1. α-quartz SiO2(0001) with a geminal silanol density of 9.7 nm⁻², etch step (*O)SiCl3 + HCl(g) → *OH + SiCl4(g) (HCl breaking the last Si-O back bond; once the site has reacted with 1 HCl), lateral cell size: 1.44 nm²: r2SCAN+rVV10 bond length d_O–H in the product for the bond formed in the reaction 0.98 angstrom